First-principles data

formula & symmetry & theory & remark & energy relative to the composition-weighted average of AlN and GaN in their Fm-3m forms [meV/atom] \\
\hline
Al3GaN4 & Pm-3m & DFT-LDA & doubtful: it includes the strain energy of another functional's geometry & 28.93 \\